DFT results

Q: What does r2SCAN+rVV10 give for Zn adatom on free-standing graphene with a divacancy having 4 edge C atoms substituted by N (at the site where it adsorbs) (remark: this method missed its lab check)?
A: The distance from the sheet's mid-plane is 0.01 Å.

Q: What does HSE give for polar orthorhombic (Pca21) ZrO2 with Ba on 6.25% of the cation sites and compensating vacancies on 3.12% of the O sites (stress-free, one quasi-random Zr30Ba2O62 cell) (remark: not checked against measurements)?
A: The calculated band gap (counting any defect levels) is 5.28 eV.

Q: What does r2SCAN+rVV10 give for a surface Ru atom (bonded to H, 6 Al and 4 Ru, and to Si of the adsorbate; 0.1 Å above the adsorbate-free surface's top heavy atom; one of 2 alike) beside reacted SiH3(NMe2) (split into C2H7NSi (on Al and Ru) and 2 × H (on Ru)) on clean (110) surface of RuAl (adsorption density 1.00 nm⁻²) (remark: other products may be lower)?
A: The bond length d(Ru-H) is 1.76 Å, the Ru-Al bond length (min) is 2.56 Å, the longest Ru–Al bond length is 2.66 Å, the minimum Ru–Ru bond length is 2.94 Å, the maximum bond distance r_max(Ru–Ru) is 3.04 Å and the Ru–Si bond length to the adsorbate is 2.35 Å.

Task: estimate the rev-vdW-DF2 result for the (101) surface of RhSi [Pnma] (outer planes as cut: Rh2/Rh2/Si/Si at depths of 0.0/1.7/1.9/2.4 Å, axes: 5.6 × 3.1 × 6.4 Å) (remark: not checked against measurements).
Answer: surface energy (at mid-range chemical potentials) 4.11 J/m2, surface energy (Si-poor limit) 3.49 J/m2 and surface energy (Si-rich limit) 4.72 J/m2